compound	symmetry	case	method	superconducting temperature by isotropic Eliashberg theory with spin-orbit coupling [K]	superconducting gap with spin-orbit coupling [meV]
Pb3Bi	Pm-3m	mu star: 0.09	isotropic Eliashberg theory in PBEsol with spin-orbit coupling	8.9	1.91
beta-elemental tin	I4_1/amd	mu star: 0.09	isotropic Eliashberg theory in PBEsol with spin-orbit coupling	4.1	0.670